Simulation summary

Compound, Symmetry, Case, Theory, Remark, Result
AlN (aluminium nitride), P6_3mc, "Al-site Ga at the (11-20) prism-plane stacking fault, with a shift of 1/2[1-101], charge 0", PBEsol on r2SCAN geometries, not checked against measurements, segregation energy at the site closest to the fault plane (negative = bound) -0.050 eV
AlAs (aluminium arsenide), F-43m, "Ca substituting for Al at an intrinsic stacking fault (ISF) on (111), charge -1", PBEsol on r2SCAN geometries, not checked against measurements, "dopant segregation energy at the site closest to the fault plane, taken from the side of the polar fault with the lower dopant energy, negative values meaning segregation is favored -0.112 eV"
RuAl (ruthenium monoaluminide), Pm-3m, W_Al at the unstable stacking fault (USF) of the [001](110) slip system, PBEsol on r2SCAN geometries, "not checked against measurements; the reference site may not be converged; the straight path's top, though a path that relaxes sideways is lower", "segregation energy at the site closest to the fault plane (negative = bound) 0.873 eV; ΔE_seg (most favorable site near the fault, negative = segregation favored) 0.014 eV"
InP (indium monophosphide), F-43m, "silicon on a phosphorus site at an antiphase domain boundary lying on (110), after sliding sideways from the ideal structure, charge -1", r²SCAN, not checked against measurements; the reference site may not be converged, segregation energy at the site closest to the fault plane (negative = bound) -0.540 eV
ZnO, P63mc, "As on O's site at the I2 stacking fault on (0001), charge -1", PBEsol on r2SCAN geometries, not checked against measurements, "dopant segregation energy at the site closest to the fault plane, taken from the side of the polar fault with the lower dopant energy, negative values meaning segregation is favored -0.048 eV"
Rh (elemental rhodium), Fm-3m, substitutional Sb solute on the Rh site at a coherent (111) twin boundary, r²SCAN, not checked against measurements, "segregation energy at the site closest to the fault plane (negative = bound) -0.035 eV; ΔE_seg (most favorable site near the fault, negative = segregation favored) -0.055 eV"
Ge (germanium), Fd-3m, "tellurium at a substitutional germanium site at the extrinsic stacking fault on the (111) plane, charge 0", r²SCAN, not checked against measurements; the reference site may not be converged; a lower structure may be missing, "segregation energy at the site closest to the fault plane (negative = bound) -0.252 eV; ΔE_seg (most favorable site near the fault, negative = segregation favored) -0.253 eV; Δγ per 1% of sites (dilute random solution estimate) -17.0 mJ/m²"
GaP (gallium monophosphide), F-43m, "interstitial hydrogen at a (110) antiphase domain boundary, after sliding sideways from the ideal structure, charge +1", HSE06 on r2SCAN geometries (VASP), not checked against measurements, "segregation energy for the most stable site in the planar fault, with negative values meaning binding -0.719 eV"